Computed values

MAX-phase GaNb2C / DFT-PBE / formation energy: -0.6 eV per atom
monoclinic NiPtGeSi (space group Pm, monoclinic) / PET-OMat-S (machine-learned potential) / formation energy: -0.5 eV per atom
rhombohedral Ni7K4Si2 (space group R-3m, rhombohedral) / DFT-PBE / formation energy: 0.2 eV per atom
orthorhombic AlGaN2 (space group Pna2_1, orthorhombic) / PW91 (remark: doubtful: it includes the strain energy of another functional's geometry) / formation energy: -1.1 eV per atom
orthorhombic TaZrSi2 (space group Pmc2_1, orthorhombic) / DFT-PBEsol / formation energy: -0.7 eV per atom
monoclinic AlIn3N4 (space group Pm, monoclinic) / DFT-PBE (remark: doubtful: it includes the strain energy of another functional's geometry) / formation energy: -0.2 eV per atom
trigonal Si5NbC3N3 (space group P3m1, trigonal) / DFT (r2SCAN) (remark: doubtful: it includes the strain energy of another functional's geometry) / formation energy: -0.1 eV per atom
rhombohedral SnSc2SrO6 (space group R32, rhombohedral) / WC (remark: doubtful: it includes the strain energy of another functional's geometry) / formation energy: -2.9 eV per atom
Cr4Sn2CN (space group P-3m1) / DFT-PBEsol / formation energy: -0.1 eV per atom
PbHgSSe (space group Pmm2) / PET-MAD-S 1.6 (machine-learned potential) / formation energy: -0.4 eV per atom
HfTiTe4 (space group P-4m2) / DFT-PBE / formation energy: -0.4 eV per atom
rhombohedral AlLuSc2O6 (space group R3, rhombohedral) / SevenNet-l3i5 (machine-learned potential) / formation energy: -3.4 eV per atom